According to HSE06+D3, Cs2NaLi4SbTe2 in I4/mmm, no. 139 has a calculated E_gap of 1.97 eV.
At the HSE level, Mg10Cd4SnTe16 in Pma2, no. 28 shows a calculated E_gap of 1.83 eV.
According to HSE, TlSr2MnMoReO12 in C2/c has a calculated E_gap of 1.84 eV.
At the r²SCAN level, MgHfAs2 in Fd-3m shows a calculated E_gap of 0.00 eV.
According to HSE, LaAcO2Te in Cmcm, no. 63 has a calculated E_gap of 1.19 eV.
At the HSE level, YWB4 in Pbam, no. 55 shows a calculated E_gap of 0.42 eV.
At the r²SCAN level, LiNb6Sb4Te10 in I-43m shows a calculated E_gap of 0.00 eV.
According to HSE, Sr4Bi2O in P21/c has a calculated E_gap of 1.03 eV.
According to HSE, FeSb8(BF4)7F36 in Pm, no. 6 has a calculated E_gap of 5.10 eV.
According to G0W0 with spin-orbit coupling, NaLa(O2)2 in I41/amd, no. 141 has a calculated E_gap of 5.99 eV.
According to r²SCANh, Ag2Al2TeS3 in C2, no. 5 has a calculated E_gap of 2.69 eV.
At the r²SCAN level, hafnium germanate (HfGeO4) in I-4, no. 82 shows a calculated E_gap of 3.52 eV.